First-principles data

* amorphous Al39Si31Hf21Zr9 oxynitride with 50% N: r2SCAN+rVV10 (remark: a learned potential made the glass) electronic dielectric constant 4.24, static dielectric constant 13.3
* non-crystalline Zr16.3Si10.1Y8.3O65.3: r2SCAN+rVV10 (remark: a learned potential made the glass) harmonic heat capacity (100 K) 0.197 J/(g K), harmonic heat capacity (150 K) 0.306 J/(g K), harmonic heat capacity (200 K) 0.390 J/(g K), harmonic heat capacity (250 K) 0.454 J/(g K), harmonic heat capacity (300 K) 0.503 J/(g K), harmonic heat capacity (400 K) 0.569 J/(g K)
* amorphous Si68Ba16Al10P6 oxide: r2SCAN+rVV10 (remark: a learned potential made the glass) Cahill-Pohl minimum thermal conductivity at 300 K 0.89 W/(m K), Cahill-Pohl minimum thermal conductivity at high temperature 0.99 W/(m K), longitudinal speed of sound 5.00 km/s, transverse speed of sound 2.87 km/s
* non-crystalline Zr31.9La1.7O66.4: r2SCAN meta-GGA (remark: a learned potential made the glass) static dielectric constant 24.826